Simulation summary

According to HISS, hydrogen interstitial in low-density a-InGaZnO4 with a density of 5.53 g cm⁻³ (remark: a learned potential made the glass; not checked against measurements; some of its traps are shallow in r2SCAN, and may ionise in a larger cell) has a σ[ε(+1/-1)] over samples, each charge at its lowest-energy site of 0.11 eV.